Cu10Co4MnSn5S20 in I-4 by r²SCAN => electrons per atom (filled shells, Cu 3d) 9.7, band centre from the valence band top (filled shells, Cu 3d) -1.83 eV, electrons per atom (filled shells, Co 3d) 7.5, band centre from the valence band top (filled shells, Co 3d) -2.66 eV, electrons per atom (filled shells, Mn 3d) 5.3, band centre from the valence band top (filled shells, Mn 3d) -3.03 eV
cubic Ga3Na4Si3O12Cl in P-43n, cubic by r²SCAN => electrons per atom (filled shells, O 2p) 5.1, band centre from the valence band top (filled shells, O 2p) -1.91 eV, electrons per atom (filled shells, Cl 3p) 5.8, band centre from the valence band top (filled shells, Cl 3p) -0.55 eV